First-principles data

Task: estimate the r²SCAN result for Zr3SeS4 [R-3m].
Answer: enthalpy of formation -1.80 eV per atom

Task: estimate the r²SCAN result for NiIr2Zn2GeSb [P4/nmm].
Answer: enthalpy of formation -0.13 eV per atom